DFT results

clean Si(001)-(2×1) surface, reaction GeH2(g) → GeH2* (addition to dangling bonds; the Ge atom bridges the two sites) at neighbouring atoms of two dimers in one row (bare Ge and bare Ge), surface supercell of 2.36 nm² by r2SCAN+rVV10 (remark: a state with two lone dangling bonds may have a lower, spin-polarized form) => change in zero-point energy from the separated reactants to the product 0.14 eV
dimerized Si(100)-(2×1) with one terminal Si-F bond per dimer atom, etch step (*Si)2(*SiF)CF + F2(g) → (*Si)2CF2 + *SiF2 (F2 breaking the C-Si dimer bond; C in place of the reacting Si atom), in-plane cell area of 1.18 nm² by r2SCAN+rVV10 => ΔZPE_rxn (separated reactants → product) 0.09 eV